Task: estimate the r²SCAN+rVV10 and r²SCAN result for PtSe2O5 (C2/c).
Answer: Fröhlich polaron constant α of conduction electrons 1.93, E_b (electron polaron) 93 meV and conduction-band polaron mass 2.5 mₑ

Q: What does r²SCAN+rVV10 and r²SCAN give for gamma-SeO2 (Pmc21)?
A: The Fröhlich polaron constant α of conduction electrons is 2.62, the E_b (electron polaron) is 160 meV, the conduction-band polaron mass is 2.1 mₑ and the effective mass of the hole polaron is 13 mₑ.